First-principles data

## Ge4STeSe2 [Pm]
LDA results
hole effective mass (harmonic mean over directions): 0.357 mₑ

## monoclinic In2Ga2SSe3 [Cm, no. 8], atomically thin sheet, 2 layers
r²SCAN+D3(BJ) results
hole effective mass (harmonic mean over directions): 3.027 mₑ

## monoclinic Ca3MgCl8 [C2/m, no. 12]
PBE+D3(BJ) results
hole effective mass (harmonic mean over directions): 1.296 mₑ
GH: 10.00 GPa
Young's modulus E in the Hill approximation: 25.32 GPa
ω_max(Γ) of the simulation cell: 300.1 1/cm
mixing enthalpy with respect to P-3m1 MgCl2 and P-3m1 CaCl2: 14.41 meV atom⁻¹
VRH Poisson's ratio: 0.266

## CdI2-type magnesium chloride, atomically thin sheet, 4 layers
LDA results
hole effective mass (harmonic mean over directions): 5.373 mₑ

## monoclinic Ti4N4SO [Cm, no. 8]
r2SCAN results
remark: doubtful
hole effective mass (harmonic mean over directions): 3.468 mₑ

## Ge3Sn3N8 [Pm]
r2SCAN results
remark: doubtful
hole effective mass (harmonic mean over directions): 2.439 mₑ

## orthorhombic Be2ZnCdSe3Te [Pmm2, no. 25]
PBE+D3(BJ) results
remark: doubtful
hole effective mass (harmonic mean over directions): 0.533 mₑ

## orthorhombic sodium chromate [Cmcm, no. 63]
PBE results
hole effective mass (harmonic mean over directions): 3.418 mₑ

## CdInAlO4 [R3m]
BLYP results
hole effective mass (harmonic mean over directions): 2.682 mₑ

## tetragonal CsRbK2Nb4O12 [I4/mmm, no. 139]
r²SCAN+rVV10 results
remark: doubtful
hole effective mass (harmonic mean over directions): 1.468 mₑ

## monoclinic ordered SnS0.5Se1.5 [P21/m, no. 11], atomically thin sheet, 1 layer
PBEsol+D3(BJ) results
hole effective mass (harmonic mean over directions): 0.382 mₑ

## triclinic Mg6ZnCdS8 [P-1, no. 2]
optB88-vdW results
remark: doubtful
hole effective mass (harmonic mean over directions): 0.717 mₑ